Calculated properties

crystal	space group	case	functional	remark	bulk modulus K [GPa]
Zn2SeTe	Pm	-	Stillinger-Weber (force field)	-	75
ordered Ga0.5Al0.5As	P3m1	-	PET-MAD-S 1.6+D3(BJ) (machine-learned potential)	-	70
Sn4SSeTe2	P2/m	lattice parameters set to Pb4SSeTe2 values	PET-MAD-S 1.6 (machine-learned potential)	-	34
KMgP	P4/nmm	-	RPBE	-	26
NbSSe	R3m	lattice parameters set to MoSSe values	PBE+D3(BJ)	-	68
Cd2Li	P6/mmm	-	PET-OMat-S (machine-learned potential)	-	37
ordered InP0.75As0.25	R-3m	-	GFN1-xTB (tight binding)	-	97
AlSc2N3	Immm	-	PET-MAD-S 1.6 (machine-learned potential)	-	211
Fe2Pt2Pd3	I4/mmm	-	MACE-MPA-0 (machine-learned potential)	-	174
CaOsO2Se	P4/mmm	-	SevenNet-0 (machine-learned potential)	-	128
TaZn2	Fd-3m	on the lattice of HfZn2	r2SCAN+SOC	-	104
AlIn2NSb2	Cm	-	SevenNet-0 (machine-learned potential)	doubtful: it relaxed to a cell whose proportions differ from the given one's by over 8%	46